Within r²SCAN, KMgAs (P4/nmm) (remark: without LO-TO splitting) is found to have a highest-frequency Γ mode without LO–TO splitting of 301 cm⁻¹.
Within r2SCAN+rVV10, triclinic magnesium chlorite (P-1) (remark: without LO-TO splitting) is found to have a highest-frequency Γ mode without LO–TO splitting of 929 cm⁻¹.